DFT results

Q: What does PBEsol on HSE06 geometries give for the C<sub>Ge</sub>-V<sub>Ge</sub> associate in germanium (Ge) (at the measured lattice, charge -1, spin 1/2, about Cs symmetry, nucleus: Ge with 4 Ge at 2.44 to 2.46 Å, 5.8 Å from the atom with the most spin, mean of 2 alike) (remark: sensitive to the k-mesh; the isotropic part lacks core polarization)?
A: The ⁷³Ge isotropic HF parameter a is -3.07 MHz and the uniaxial part (A∥ − A<sub>iso</sub>)/2 of the Ge-73 hyperfine tensor is -0.92 MHz.

Q: What does PBEsol on HSE06 geometries give for Ni on Ge's site in rutile GeO2 (P42/mnm) (charge -1, spin 1/2, about D2h symmetry, nucleus: Ge with 6 O at 1.87 to 1.94 Å, 3.4 Å from the atom with the most spin, mean of 4 alike) (remark: the isotropic part lacks core polarization)?
A: The ⁷³Ge isotropic HF parameter a is -0.84 MHz and the uniaxial part (A∥ − A<sub>iso</sub>)/2 of the Ge-73 hyperfine tensor is -0.08 MHz.